Computed values

According to r²SCAN, Mg2Pt4Cu3 (space group C2/m) has an enthalpy of formation of -0.5 eV atom⁻¹.

At the r²SCAN+rVV10 level, C6H9AsO6 (space group R3c) shows an electron density-of-states effective mass of 14 m_e, an effective DOS Nc (T = 300 K) of 1.3e+21 cm^-3, a gap to the next-higher conduction band of 0.00 eV, an effective mass of holes of 9.1 m_e, a hole DOS mass mdh of 6.8 m_e and a 300 K effective density of valence-band states NV of 4.5e+20 cm^-3.

At the r²SCAN+rVV10 level, FeNbTe5 (space group P21/m) shows a DOS at the Fermi level (SOC included) of 0.40 per eV per atom.

At the r²SCAN level, InPd₅Y₁₂ (space group Immm) shows a bulk modulus B0 of 62 GPa.

According to HSE06, PdAg₃F₆ (space group Fmmm) has a calculated direct band gap of 1.84 eV.

At the r²SCAN+U level, Ti₃Mn₅Ca₇SrO₂₂ (space group P1) shows a calculated bandgap energy of 0.5 eV.

At the r²SCAN level, NpLaLiO₅ (space group C2/c) shows a nearest-neighbour bond length d(Li–O) of 1.96 Å, a nearest-neighbour bond length d(Np–O) of 1.98 Å and a nearest-neighbour bond length d(La–O) of 2.36 Å.

At the r²SCAN level, GaZnRhSc (space group F4̄3m) (remark: metallic, and in good metals electrons carry most of the heat) shows a B/G ratio of 3.72, a longitudinal sound velocity of 4.93 km/s, a transverse wave speed cT of 2.19 km/s, an average sound velocity of 2.47 km/s, a Debye characteristic temperature of 298 K and a minimum lattice thermal conductivity κ_min of 0.85 W/m·K.

According to r²SCAN, CaLaNi6Pd2B2 (space group P6/mmm) has a plasma frequency ωp of 3.68 eV, an rms electron group velocity at EF of 4.56 ×10⁵ m/s, an interconnect figure of merit ρλ of 17.5 ×10⁻¹⁶ Ω m², a minimum plasma frequency of 3.20 eV, a maximum plasma frequency of 4.50 eV and a best-axis ρλ of 12.8 ×10⁻¹⁶ Ω m².

At the r²SCAN level, Au₂AgPd (space group P4/mmm) shows a C_abs/V of a small sphere in water (400–700 nm) of 23 μm²/μm³ and a C_abs/V of a small sphere in water (700–1350 nm) of 4.9 μm²/μm³.

According to r²SCAN shifted to the HSE06 gap, PuCs₅O₆ (space group C2/m) has a zero-frequency electronic refractive index of 1.92, a high-frequency dielectric constant of 3.67, a RI at 589 nm of 1.98, a birefringence in the long-wavelength limit of 0.027, a birefringence Δn at 589 nm of 0.031 and a V-number of 16.

According to r²SCAN, PdRh₈ (space group I4/mmm) has an ε′(633 nm) of -38 and an imaginary part of the dielectric constant at a wavelength of 633 nm of 30.